Computed values

At the PBEsol on r2SCAN+rVV10 geometries level, an orthorhombic (Pca2_1) ZrO2(001) ferroelectric capacitor with Ti-terminated TiN(111) electrodes at zero bias (8 cation planes thick, rock-salt TiN strained to fit the film, abrupt single-domain model, polarization counted from cubic fluorite, with 1/2 F added for each outermost cation at its top interface) (remark: not checked against measurements; a band edge is near the Fermi level in r2SCAN+rVV10, so carriers may spill into the film; electrons in the film probably pin an interface's barrier) shows a difference in average electron barrier height of the two interfaces (polarization up minus down) of 0.27 eV. At the LDA on r2SCAN+rVV10 geometries level, a wurtzite-phase Al0.67Sc0.33N(0001) layer between two molybdenum (110) contacts held at the same potential (8 cation planes thick, ordered alloy with zigzag chains of the rarer cation, bcc Mo strained to fit the film, abrupt single-domain model, with Al in place of the metal of the electrode's first plane at its top interface) (remark: not checked against measurements; an electrode reconstructed) shows a difference in average electron barrier height of the two interfaces (polarization up minus down) of 0.09 eV and a net energy change on reversing the polarization from down to up of -0.04 J m⁻².